DFT results

Formula; Space group; Functional; Result
SnCrSbO₆; P4₂nm, no. 102; r2SCAN meta-GGA; net magnetic moment 0.00 μB/atom
perovskite calcium metastannate; -; r2SCAN+rVV10; formation energy -2.58 eV/atom
Ba₃O₂Te; I4/mmm, no. 139; r2SCAN+rVV10; volume 28.6 Å³/atom
Mg3HgTe8; R-3; r2SCAN+rVV10; theoretical band gap 0.17 eV